Computed values

The Rh_Cu defect in 3R-LaCuO₂ (1 in 8) was studied in SevenNet-l3i5 (machine-learned potential), where its substitution energy E_sub equals 2.17 eV.
Within r2SCAN+SOC, the Ta_Ti defect in tetragonal C1 Ti2 (No. 141) (1 in 16) is found to have a substitution energy E_sub of 0.23 eV.
The Pb_Li defect in cation-ordered rock-salt Li₃NbO₄ (1 in 12) was studied in GGA-PBEsol, where its substitution energy E_sub equals 5.80 eV.
The Cu_Ni defect in trigonal As2 Hf1 Ni2 (No. 164) (1 in 12) was studied in HSE (remark: doubtful: it includes the strain energy of another functional's geometry), where its substitution energy E_sub equals 0.45 eV.
Within MACE-MPA-0 (machine-learned potential), the Pt_Y defect in cubic B6 Y1 (No. 221) (1 in 4) is found to have a substitution energy E_sub of 4.95 eV.
The Si_In defect (site 3 of 4) in tetragonal As1 In3 Sb2 (No. 115) (1 in 12) was studied in GGA-PBEsol (remark: doubtful), where its substitution energy E_sub equals 0.96 eV.
Within r²SCAN, the Sb_P defect in orthorhombic As2 In4 N1 P1 (No. 25) (1 in 4) is found to have a substitution energy E_sub of 0.45 eV.
The Ga_Zn defect in tetragonal Mo1 Ta2 Zn1 (No. 123) (1 in 8) was studied in GGA-PBEsol, where its substitution energy E_sub equals -0.54 eV.
Within r²SCAN, the Mn_Ta defect in L12 TaRh₃ (1 in 8) is found to have a substitution energy E_sub of 1.74 eV.
Within r2SCAN+D3(BJ), the Ru_Ga defect in zinc-blende GaN (1 in 16) is found to have a substitution energy E_sub of 4.95 eV.
Within r2SCAN+D3(BJ)-ATM, the Sc_Zn defect in zinc-blende ZnS (No. 216) (1 in 27) (remark: doubtful) is found to have a substitution energy E_sub of -0.51 eV.
The Re_Cu defect in hexagonal Cu3 Sn1 (No. 194) (1 in 18) was studied in r2SCAN+SOC, where its substitution energy E_sub equals 1.79 eV.
Within PET-OMat-S (machine-learned potential), Li substituting for Au (next to 12 Au) in NiAu3 (P4/mmm) (1 in 24) is found to have a substitution energy E_sub of -1.40 eV.
Zr substituting for Ti in Ti6Pt7Al16 (Fm-3m) (1 in 6) was studied in HSE, where its substitution energy E_sub equals -0.58 eV.
The Ni_Pd defect in cubic Cu7 Pd1 (No. 225) (1 in 4) was studied in GGA-PBEsol, where its substitution energy E_sub equals 0.33 eV.
Within SevenNet-0 (machine-learned potential), the Ti_Nb defect in tetragonal Nb1 Rh2 Ru4 Ta1 (No. 123) (1 in 4) is found to have a substitution energy E_sub of -0.54 eV.
The Cd_Al defect in tetragonal Al1 Ca2 O4 (No. 139) (1 in 5) was studied in r²SCAN (remark: doubtful), where its substitution energy E_sub equals 7.83 eV.
The S_O defect (2-fold site) in orthorhombic H4 O4 P2 Zn1 (No. 51) (1 in 16) was studied in r2SCAN+rVV10 (remark: doubtful: the cell isn't fully relaxed), where its substitution energy E_sub equals 2.99 eV.
The Mo_Ta defect in 2H-TaS₂ (1 in 8) was studied in HSE06+D3(BJ) (remark: doubtful: it includes the strain energy of another functional's geometry), where its substitution energy E_sub equals 0.66 eV.
Within HSE, Ca substituting for Mg in wurtzite MgSe (P63mc) (1 in 18) is found to have a substitution energy E_sub of -0.87 eV.
Within r2SCAN+SOC, the Y_Sr defect in monoclinic Au1 Sb1 Se3 Sr1 (No. 11) (1 in 4) (remark: doubtful: it includes the strain energy of another functional's geometry) is found to have a substitution energy E_sub of 0.13 eV.
Within vdW-DF, Zr substituting for Sc in CaScZn4 (F-43m) (1 in 4) (remark: doubtful: it includes the strain energy of another functional's geometry) is found to have a substitution energy E_sub of 0.59 eV.
Within SevenNet-0 (machine-learned potential), the As_Sb defect (next to 3 Al and 1 Ga) in orthorhombic Al3 Ga5 Sb8 (No. 35) (1 in 16) is found to have a substitution energy E_sub of -0.47 eV.
The Sb_Sn defect (10-fold site) in rhombohedral Ag1 Pd2 Sn4 (No. 166) (1 in 16) was studied in r²SCAN, where its substitution energy E_sub equals 0.19 eV.